Computed values

Compound & Space group & System & Method & Remark & Result \\
\hline
cubic GaP & - & germanium atom occupying a gallium lattice site (Ge_Ga), charge +1, defect conc. 1E20 cm-3, w/o free-carrier scattering & r²SCAN + T-matrix and Boltzmann transport & this method missed its lab check on dopants that give free carriers & mean rate of pure mass-difference scattering of phonons by defects at 0.5 THz 1.6e-05 ns⁻¹; mean rate of pure mass-difference scattering of phonons by defects at 1 THz 0.00029 ns⁻¹; mean rate of pure mass-difference scattering of phonons by defects at 1.5 THz 0.0019 ns⁻¹; mean rate of pure mass-difference scattering of phonons by defects at 2 THz 0.0093 ns⁻¹; mean rate of pure mass-difference scattering of phonons by defects at 3 THz 0.16 ns⁻¹ \\
intermediate in the aqueous cleavage of the Si-H bond of SiH(SiH3)2-H (a cluster model of silicon) by OH⁻ & - & no further explicit waters, etchant at 1 mol/L, associative path; at this point: adduct & ωB97M-V/SMD//B3LYP-D4 & - & Wiberg bond order between the central Si and the leaving H 0.90; IAO atomic charge at the Si centre 0.67 e; q_IAO(leaving H) -0.18 e; Wiberg index of the Si–O bond just formed 0.52 \\
gaseous Ag(Me-amd)⁺ & - & doublet, cation of: (N,N'-dimethylacetamidinato)silver & ωB97X-D3(BJ) & - & Ag–N distance (center to ligand) 2.342 Å; N-Ag-N bond angle 56 deg \\
regular O atom near the amorphous Al2O3/bixbyite In2O3(001) heterojunction & - & 0.0 Å into the amorphous Al2O3 from interface 2, total charge +1, reaction: O-H → H on another O, sought towards the channel's middle & DFT-HSE06 & one path at one site in one model; the products have a lower arrangement; not checked against measurements & back-reaction barrier, Eb,rev 0.98 eV; energy change of the reaction (products minus reactants) -0.87 eV \\
selenium at the Σ5 (310)[001] symmetric tilt grain boundary in fcc copper & - & substitutional at a Cu site 2.7 Å from the GB plane, one solute per 0.81 nm² & DFT-r2SCAN & this method missed its lab check & segregation energy relative to a substitutional site in bulk Cu (negative = favorable segregation) -0.23 eV \\
a 6-atom Cu cluster on β-Si3N4(10-10) with 4.5 NH2 and 4.5 NH per nm² & - & lowest form found, unreacted with the surface & r²SCAN+rVV10 & this method missed its lab check & formation energy per atom relative to the bulk metal 1.46 eV; average energy per atom needed to remove all atoms of the cluster from the surface to vacuum as free atoms 2.68 eV; energy to split into supported clusters of 4 and 2 atoms 1.72 eV; energy to split into supported clusters of 3 and 3 atoms 2.23 eV \\
beta-ZrSi & Cmcm & r2SCAN structure, axes c < a < b & r²SCAN + Boltzmann transport with a constant relaxation time & this method missed its lab check on Hall coefficients for a constant mean free path; a component's sign depends on the scattering that is assumed & ordinary RH (B ∥ a, B → 0, 295 K) -10.5 ×10⁻¹⁰ m³/C; weak-field ordinary Hall coefficient at 295 K with the magnetic field along the b axis -2.04 ×10⁻¹⁰ m³/C; low-field ordinary Hall coefficient RH at 295 K for B ∥ c -20.7 ×10⁻¹⁰ m³/C; ordinary RH at 295 K (low-field limit, directional average, negative if electron-like) -11.1 ×10⁻¹⁰ m³/C \\
gas-phase dissociation ZnMe(OSiMe3) → Zn(OSiMe3) + CH3 & - & - & PBE0-D3(BJ)//ωB97X-D3(BJ) & not checked against measurements & BDE at 0 K 3.18 eV \\
amorphous In-Ga-Zn oxide (In:Ga:Zn = 1:1:4) & - & O atom (bonded to 1 In and 3 Zn; 3.93 Å from the defect) at an O vacancy holding two H (charge 0; as two H on metals; the missing O was bonded to 2 Ga and 1 Zn; nearest metals Zn at 1.9 Å, Ga at 1.9 Å, Ga at 2.1 Å, Ga at 3.0 Å and Ga at 3.1 Å) & HSE06 on r²SCAN geometries & such values missed their lab check; a learned potential made the glass; includes a lasting rearrangement of the glass & ¹⁷O quadrupole coupling C_Q (eQV_zz/h) 3.22 MHz \\
the reaction Ru(acac)3(g) + 2 AlH3(N(CH3)3)(g) → Ru(s) + 2 AlH2(acac)(g) + Hacac(g) + 2 N(CH3)3(g) + 1/2 H2(g) & - & Hacac: acetylacetone (enol), acac: acetylacetonate & ωB97M(2) with measured sublimation enthalpies & the same calculation in ωB97M-V missed its lab check & enthalpy of reaction at 298 K -3.09 eV \\
short-circuited metal-insulator-metal stack (metal: Pt(111), insulator: wurtzite Al0.67Sc0.33N(0001)) & - & 8 cation planes thick, ordered alloy with zigzag chains of the rarer cation, fcc Pt strained to fit the film, abrupt single-domain model, with 1/3 N removed and 1/3 O added for each outermost cation at its top interface, polarized away from the top interface, planes counted from the interface that the polarization points away from & r²SCAN+rVV10 & not checked against measurements & electronic density of states D(EF) in cation layer 7 0.011 per eV per cation; electronic density of states D(EF) in cation layer 8 0.019 per eV per cation \\
interstitial H in amorphous In-Ga-Zn oxide (In:Ga:Zn = 4:1:1) & - & 174-atom sample no. 5, Fermi level at the conduction band minimum, against ½H2 & HSE06 (relaxed in HSE06) & a learned potential made the glass; the activation energy is too high, to judge by measurements & formation energy of the most stable site plus percolation barrier for migration, charge +1 0.01 eV \\
an O vacancy near the interface of SiO2 on 4H-SiC(11-20) & - & 3.9 Å into the amorphous SiO2 from interface 1, at a site bonded to 2 Si, Fermi level at the VBM of 4H-SiC, against O2 molecules & DFT-HSE06 & one site in one model; not checked against measurements & E^f (q = +1) 6.96 eV; E^f (q = 0) 5.50 eV \\
Si dangling bond with two Si and one O back bonds near the interface of Si(001) with a HfO2/SiO2 stack & - & 0.5 Å into the Si from interface 4, the lower (001) face of Si against SiO2, total charge +1, reaction: Si-H + H in a bond of the channel → bare Si + H2 & HISS & one path at one site in one model; the same calculation in HSE06 missed its lab check & forward barrier height 1.40 eV; back-reaction barrier, Eb,rev 0.93 eV; energy change of the reaction (products minus reactants) 0.47 eV \\
wurtzite GaN & - & nickel interstitial defect (Ni_i), charge +2, spin 1, about C3v symmetry, nucleus: N with 4 Ga at 1.99 to 2.01 Å and 1 Ni at 2.32 Å, 2.32 Å from the atom with the most spin, mean of 3 alike & PBEsol on HSE06 geometries & - & ¹⁴N Fermi contact hyperfine constant 9.03 MHz; ¹⁴N dipolar HFCC A_dip (A∥ = A_iso + 2A_dip) 2.45 MHz; quadrupolar coupling constant CQ for nitrogen-14 -0.81 MHz; N↑ − N↓ in the atom's Voronoi cell 0.088 electrons \\
bare Rh(111) surface & - & Ga atom (in C2H5Ga; bonded to C, and to 3 Rh of the surface) of reacted GaEt3 (split into C2H5Ga (on Rh) and 2 × C2H5 (on Rh)), adsorbed at a surface density of 1.01 × 10¹⁴ per cm² & r²SCAN+rVV10 & other products may be lower & internuclear distance of the gallium-carbon bond 1.97 Å; minimum Ga–Rh bond distance to the substrate 2.41 Å; longest Ga–Rh bond length to the surface 2.60 Å; z − z(top heavy atom of the adsorbate-free surface) 1.9 Å \\